At the DFT (r2SCAN) level, the 193Ir Mössbauer effect in K3Ir(CN)6 (space group Pbcn) shows a δ(Ir) relative to metallic Ir of 0.34 mm/s.

According to DFT (r2SCAN), the 193Ir Mössbauer spectrum of Sr3Ir2Ge4 (space group C2/m) has a δ(Ir) relative to metallic Ir of 0.71 mm/s.

At the DFT (r2SCAN) level, the 193Ir Mössbauer effect in K2RaIrO4 (space group I-4m2) shows a δ(Ir) relative to metallic Ir of 1.85 mm/s.

At the DFT (r2SCAN) level, the 193Ir Mössbauer spectrum of Bi6IrO12 (space group R-3) shows a δ(Ir) relative to metallic Ir of 0.39 mm/s.

At the DFT (r2SCAN) level, the 193Ir Mössbauer effect in Cr3IrN (space group Pm-3m) shows a δ(Ir) relative to metallic Ir of 0.90 mm/s.

According to DFT (r2SCAN), the 193Ir Mössbauer effect in IrPtGe4 (space group I4_1/amd) has a δ(Ir) relative to metallic Ir of 0.30 mm/s.

According to DFT (r2SCAN), the 193Ir Mössbauer effect in Zr3RhIr2Ga3 (space group P-62m) has a δ(Ir) relative to metallic Ir of 1.57 mm/s.

At the DFT (r2SCAN) level, the 193Ir Mössbauer spectrum of LaScTiIr2 (space group I-4m2) shows a δ(Ir) relative to metallic Ir of 2.69 mm/s.

According to DFT (r2SCAN), the 193Ir Mössbauer spectrum of Ca2IrO4 (space group I41/acd) has a δ(Ir) relative to metallic Ir of -0.98 mm/s.

At the DFT (r2SCAN) level, the 193Ir Mössbauer spectrum of Ca2IrPdSn4 (space group Amm2) shows a δ(Ir) relative to metallic Ir of -0.46 mm/s.

At the DFT (r2SCAN) level, the 193Ir Mössbauer effect in MoIrSi (space group Pnma) shows a δ(Ir) relative to metallic Ir of 0.17 mm/s.

At the DFT (r2SCAN) level, the 193Ir Mössbauer spectrum of Ir2ZnSi (space group P4/mmm) shows a δ(Ir) relative to metallic Ir of -0.70 mm/s.

According to DFT (r2SCAN), the 193Ir Mössbauer spectrum of La3IrPt2Ga3 (space group P-62m) has a δ(Ir) relative to metallic Ir of 0.62 mm/s.

At the DFT (r2SCAN) level, the 193Ir Mössbauer effect in Pd2IrTe2 (space group Ibam) shows a δ(Ir) relative to metallic Ir of -1.15 mm/s.

At the DFT (r2SCAN) level, the 193Ir Mössbauer effect in ScIrCuSi2 (space group I-4m2) shows a δ(Ir) relative to metallic Ir of 0.32 mm/s.

According to DFT (r2SCAN), the 193Ir Mössbauer effect in CoIr2 (space group I4/mmm) has a δ(Ir) relative to metallic Ir of 0.36 mm/s.